Simulation summary

An ordered monolayer of the phosphonic acid C10H6F17O3P (R-PO(OH)2 → RPO3* + H2, R = 1H,1H,2H,2H-perfluorodecyl) on clean Ag(111) (3.47 molecules per nm², 1 per cell) was studied in rev-vdW-DF2, where its number of gauche defects in the chains equals 0 per cell, its mean number of adsorbate–substrate bonds equals 6 per molecule and its bond length ⟨r(O_mol–Ag_surf)⟩ equals 2.36 Å.
Within rev-vdW-DF2, an ordered monolayer of the alkyne C6H10 (R-C≡CH → RCC* + ½ H2, R = butyl) on clean Au(111) (5.49 molecules per nm², 2 per cell) (remark: without the herringbone reconstruction) is found to have a number of gauche defects in the chains of 0 per cell, a mean number of adsorbate–substrate bonds of 3 per molecule and a bond length ⟨r(C_mol–Au_surf)⟩ of 2.29 Å.
An ordered monolayer of the amine C8H19N (R-NH2 → RNH2*, R = octyl) on bare Re(0001) (3.81 molecules per nm², 1 per cell) was studied in rev-vdW-DF2, where its number of gauche defects in the chains equals 0 per cell, its mean number of adsorbate–substrate bonds equals 1 per molecule and its adsorbate–surface N–Re bond length equals 2.31 Å.
Within rev-vdW-DF2, an ordered monolayer of the thiol C6H5F9S (R-SH → RS* + H*, R = 1H,1H,2H,2H-perfluorohexyl, H* on a surface anion) on bare (-111)-oriented monoclinic ZrO2 surface (2.25 molecules per nm², 1 per cell) is found to have a number of gauche defects in the chains of 0 per cell, a mean number of adsorbate–substrate bonds of 2 per molecule and a bond length ⟨r(S_mol–Zr_surf)⟩ of 2.75 Å.
Within rev-vdW-DF2, an ordered monolayer of the sulfonic acid C12H26O3S (R-SO3H → RSO3* + H*, R = dodecyl, H* on a surface anion) on bare tetragonal SrTiO3(001), SrO-ended (2.2 molecules per nm², 2 per cell) is found to have a number of gauche defects in the chains of 0 per cell, a mean number of adsorbate–substrate bonds of 4 per molecule and a bond length ⟨r(O_mol–Sr_surf)⟩ of 2.77 Å.
An ordered monolayer of the silanetriol C4H12O3Si (O-H* + R-Si(OH)3 → O-Si(OH)2R* + H2O, R = butyl) on hydroxylated rutile SnO2(110), with 4.7 terminal OH and 4.7 bridging OH per nm² (4.66 molecules per nm², 2 per cell) was studied in rev-vdW-DF2 (remark: sensitive to the slab's thickness; the silanes aren't cross-linked; includes a rearrangement of the surface), where its number of gauche defects in the chains equals 0 per cell, its mean number of adsorbate–substrate bonds equals 1 per molecule and its bond length ⟨r(Si_mol–O_surf)⟩ equals 1.69 Å.